Simulation summary

Task: estimate the r²SCAN result for Zr8C4O in P-4m2.
Answer: Bader partial charge averaged over Zr sites 1.33 e, Bader partial charge averaged over C sites -2.28 e and Bader partial charge averaged over O sites -1.50 e

Task: estimate the r²SCAN result for GaFe4Y4 in C2/m.
Answer: Bader partial charge averaged over Y sites 1.41 e, Bader partial charge averaged over Fe sites -1.16 e and Bader partial charge averaged over Ga sites -1.00 e